Computed values

formula & space group & case & functional & remark & result & observed \\
\hline
Fe2CoPt5 & Pbam, no. 55 & - & r2SCAN & - & max. atomic moment 3.47 Bohr magnetons; net magnetization 1.10 T; spin polarization ratio at the Fermi energy (absolute value) 16 %; E(lowest non-FM order) − E(FM) 12 meV per magnetic atom & - \\
HgZn4Se4S & Imm2 & - & a fit to the RPA's screening (on r²SCAN's bands) & - & screening parameter 1.21 Å⁻¹ & - \\
α-WB & I41/amd & (112) surface & the study of adsorption in HSE06 (starting from r²SCAN's structures) & - & ΔE_ads(CO) at the HSE06 level -1.656 eV & - \\
Nb3Ge & P42/n & - & r2SCAN & - & average vacancy-set energy 2.56 eV & - \\
Mo3S3I & R-3, no. 148 & - & HSE06 & - & calculated energy gap 0.00 eV & band gap = 0 eV (a metal, no gap) \\
PtGeSb & P2/m, no. 10 & - & r2SCAN & - & V/N 21.3 Å^3/atom & - \\
CuTi8Sn7F48 & I4/mmm, no. 139 & - & PBE0 & the magnetic order is undecided & max. atomic moment 0.85 Bohr magnetons; net magnetization 0.01 T & - \\
Gd2ReO5 & P4/n & - & r2SCAN & - & G 67 GPa; elastic modulus 175 GPa & - \\